DFT-HSE06 gives ZnInNS (R3m, rhombohedral) an electron Fermi-surface complexity factor calculated with the HSE06 hybrid functional of 0.9, a HSE06 electron effective mass along the lightest direction of 0.14 m_0, a largest principal electron effective mass (HSE06) of 0.14 m_0, a minimum vertical separation between the two lowest conduction bands near the CBM (HSE06) of 1.82 eV, an assured Fermi surface complexity factor for electrons from HSE06 of 0.9 and an assured HSE06 electron DOS effective mass of 0.13 m_0.
DFT-HSE06 gives platinum(II) sulfide (P4_2/mmc, tetragonal) an electron Fermi-surface complexity factor calculated with the HSE06 hybrid functional of 4.5, a HSE06 electron effective mass along the lightest direction of 0.24 m_0, a largest principal electron effective mass (HSE06) of 0.47 m_0, a minimum vertical separation between the two lowest conduction bands near the CBM (HSE06) of 1.56 eV, an assured Fermi surface complexity factor for electrons from HSE06 of 4.5 and an assured HSE06 electron DOS effective mass of 0.96 m_0.